First-principles data

| compound | functional | remark | step-down hop rate per path at 25 °C [s⁻¹] | step-down hop rate per path at 100 °C [s⁻¹] | step-down hop rate per path at 250 °C [s⁻¹] | step-down hop rate per path at 400 °C [s⁻¹] |
|---|---|---|---|---|---|---|
| a single In adatom at an A step (with a square microfacet) of Cu(111) | transition-state theory on RPBE with r2SCAN+rVV10's prefactor | the same calculation in r2SCAN+rVV10 missed its lab check on barriers | 2.3e+08 | 1.2e+09 | 7.8e+09 | 2.2e+10 |
| isolated Bi atom adsorbed at the B-type ledge of Ti(0001) (triangular microfacet geometry) | transition-state theory on r2SCAN+rVV10 with PBEsol's prefactor | this method missed its lab check on barriers | 0.00025 | 0.33 | 1200 | 110000 |
| a single Sb adatom at a close-packed step of Ag(100) | transition-state theory on PBEsol with r2SCAN+rVV10's prefactor | the same calculation in r2SCAN+rVV10 missed its lab check on barriers | 5.3e-09 | 7.6e-05 | 4.1 | 1700 |
| isolated In atom adsorbed at the B-type ledge of Al(111) (triangular microfacet geometry) | transition-state theory on RPBE with r2SCAN+rVV10's prefactor | the same calculation in r2SCAN+rVV10 missed its lab check on barriers; only a scale, as the barrier is under 3 kT | 6.1e+10 | 9.6e+10 | 1.6e+11 | 2.1e+11 |
| a single Ag adatom at a close-packed step of Ta(110) | transition-state theory on RPBE with PBEsol's prefactor | the same calculation in r2SCAN+rVV10 missed its lab check on barriers | 820000 | 1.4e+07 | 3.6e+08 | 2.2e+09 |
| single adatom of Mg at a step of type A (square microfacet) on Pd(111) | transition-state theory on r2SCAN+rVV10 with PBEsol's prefactor | this method missed its lab check on barriers; the slab's magnetism may be an artefact | 1300 | 96000 | 1.3e+07 | 2e+08 |
| isolated Ni atom adsorbed at the B-type ledge of Co(0001) (triangular microfacet geometry) | transition-state theory on RPBE | the same calculation in r2SCAN+rVV10 missed its lab check on barriers | 1300 | 92000 | 1.2e+07 | 1.8e+08 |